1. AlCr4V (F-43m), Fe_Cr center, 1 of 16 replaced: vdW-DF-cx (remark: doubtful: it includes the strain energy of another functional's geometry) substitution energy -0.3 eV